Formula; Space group; Theory; Remark; Energy relative to the composition-weighted average of FeSi and FeTi in their Pm-3m forms [meV atom⁻¹]
trigonal Fe3TiSi2; P-3m1; DFT (LDA); doubtful: it includes the strain energy of another functional's geometry; -179.0